We ran PET-MAD-S 1.6 (machine-learned potential) on Hg4ZnSe5 (R3m, #160) and found that its single-crystal elastic constant C44 is 13.88 GPa, its Hill-averaged Poisson ratio is 0.358, its polycrystalline longitudinal sound velocity is 3.037 km s⁻¹, its transverse acoustic velocity vT in polycrystalline form is 1.428 km s⁻¹ and its elastic-constant Debye temperature TD is 157.0 K.
We ran DFT-PBEsol on LiHg (Pm-3m, #221) (keeping the LiMg lattice) and found that its single-crystal elastic constant C44 is 19.86 GPa, its Hill-averaged Poisson ratio is 0.233, its polycrystalline longitudinal sound velocity is 2.007 km s⁻¹, its transverse acoustic velocity vT in polycrystalline form is 1.184 km s⁻¹ and its elastic-constant Debye temperature TD is 144.4 K.
We ran DFT-PBEsol on L12 NbZn3 (Pm-3m, #221) and found that its single-crystal elastic constant C44 is 101.0 GPa, its Hill-averaged Poisson ratio is 0.257, its polycrystalline longitudinal sound velocity is 5.496 km s⁻¹, its transverse acoustic velocity vT in polycrystalline form is 3.143 km s⁻¹ and its elastic-constant Debye temperature TD is 425.6 K.
We ran SevenNet-l3i5 (machine-learned potential) on La2YLuO6 (P3m1) and found that its single-crystal elastic constant C44 is 59.46 GPa, its Hill-averaged Poisson ratio is 0.411, its polycrystalline longitudinal sound velocity is 4.724 km s⁻¹, its transverse acoustic velocity vT in polycrystalline form is 1.840 km s⁻¹ and its elastic-constant Debye temperature TD is 252.1 K.
We ran MACE-MPA-0 (machine-learned potential) on MnCuCd2 (P4/mmm) and found that its single-crystal elastic constant C44 is 58.22 GPa, its Hill-averaged Poisson ratio is 0.328, its polycrystalline longitudinal sound velocity is 3.846 km s⁻¹, its transverse acoustic velocity vT in polycrystalline form is 1.946 km s⁻¹ and its elastic-constant Debye temperature TD is 251.6 K.
We ran DFT-PBEsol on AgAu2N (P4/mmm) and found that its single-crystal elastic constant C44 is 10.39 GPa and its Hill-averaged Poisson ratio is 0.387.
When NbZrSi2O8 (I-4m2) is calculated with MACE-MPA-0 (machine-learned potential), the single-crystal elastic constant C44 is 89.25 GPa, the Hill-averaged Poisson ratio is 0.309, the polycrystalline longitudinal sound velocity is 8.251 km s⁻¹, the transverse acoustic velocity vT in polycrystalline form is 4.340 km s⁻¹ and the elastic-constant Debye temperature TD is 647.5 K.
We ran PET-MAD-S 1.6+D3(BJ) (machine-learned potential) on epsilon-InSe and found that its single-crystal elastic constant C44 is 9.45 GPa.
When AgCuPt (P3m1, #156) is calculated with PET-OMat-S (machine-learned potential), the single-crystal elastic constant C44 is 38.16 GPa, the Hill-averaged Poisson ratio is 0.342, the polycrystalline longitudinal sound velocity is 4.057 km s⁻¹, the transverse acoustic velocity vT in polycrystalline form is 1.990 km s⁻¹ and the elastic-constant Debye temperature TD is 269.5 K.
We ran DFT (LDA) on SiSn (P63mc) and found that its single-crystal elastic constant C44 is 31.68 GPa, its Hill-averaged Poisson ratio is 0.249, its calculated Vickers hardness (empirical relation) is 5.980 GPa, its polycrystalline longitudinal sound velocity is 5.045 km s⁻¹, its transverse acoustic velocity vT in polycrystalline form is 2.917 km s⁻¹ and its elastic-constant Debye temperature TD is 324.6 K.
When CdHgSe2 (P-4m2) is calculated with Stillinger-Weber (force field), the single-crystal elastic constant C44 is 28.74 GPa, the Hill-averaged Poisson ratio is 0.298, the polycrystalline longitudinal sound velocity is 3.491 km s⁻¹, the transverse acoustic velocity vT in polycrystalline form is 1.874 km s⁻¹ and the elastic-constant Debye temperature TD is 205.3 K.
When Sr3HfSnO7 (I4mm, #107) is calculated with SevenNet-l3i5 (machine-learned potential), the single-crystal elastic constant C44 is 63.75 GPa.